Calculated properties

At the r2SCAN meta-GGA level, substitutional potassium in germanium (Ge) shows a nearest-neighbour K–Ge distance, charge state -1 of 2.79 Å, a K off-site displacement, q = -1 of 1.47 Å, a nearest-neighbour K–Ge distance, charge state -2 of 2.78 Å, a K off-site displacement, q = -2 of 1.45 Å, a nearest-neighbour K–Ge distance, charge state -3 of 2.85 Å and a K off-site displacement, q = -3 of 1.39 Å.